Computed values

Cd3Zn2TeSe4 (Imm2) / HSE06 with spin-orbit coupling / excess of the least direct gap over the band gap by HSE06 with spin-orbit coupling: 0.00 eV / narrowing of HSE06's band gap by spin-orbit coupling: 0.07 eV
Ti2GeO6 (Ibam) / HSE06 with spin-orbit coupling / excess of the least direct gap over the band gap by HSE06 with spin-orbit coupling: 0.00 eV / narrowing of HSE06's band gap by spin-orbit coupling: 0.00 eV
Bi3SbS6 (P21/m) / HSE06 with spin-orbit coupling / excess of the least direct gap over the band gap by HSE06 with spin-orbit coupling: 0.08 eV / narrowing of HSE06's band gap by spin-orbit coupling: 0.33 eV
Ba3Al2P4 (Pnma) / HSE06 with spin-orbit coupling / excess of the least direct gap over the band gap by HSE06 with spin-orbit coupling: 0.00 eV / narrowing of HSE06's band gap by spin-orbit coupling: 0.00 eV
2H-LiNbS2 / HSE06 with spin-orbit coupling / excess of the least direct gap over the band gap by HSE06 with spin-orbit coupling: 0.78 eV / narrowing of HSE06's band gap by spin-orbit coupling: 0.00 eV
Ag3SbSe2S2 (C2) / HSE06 with spin-orbit coupling / excess of the least direct gap over the band gap by HSE06 with spin-orbit coupling: 0.00 eV / narrowing of HSE06's band gap by spin-orbit coupling: 0.01 eV
Lu2MoO6 (C2/c) / HSE06 with spin-orbit coupling / excess of the least direct gap over the band gap by HSE06 with spin-orbit coupling: 0.00 eV / narrowing of HSE06's band gap by spin-orbit coupling: 0.01 eV
PbS3 (P21/m) / HSE06 with spin-orbit coupling / excess of the least direct gap over the band gap by HSE06 with spin-orbit coupling: 0.10 eV / narrowing of HSE06's band gap by spin-orbit coupling: 0.00 eV
Cd3O2S (Cc) / HSE06 with spin-orbit coupling / excess of the least direct gap over the band gap by HSE06 with spin-orbit coupling: 0.00 eV / narrowing of HSE06's band gap by spin-orbit coupling: 0.00 eV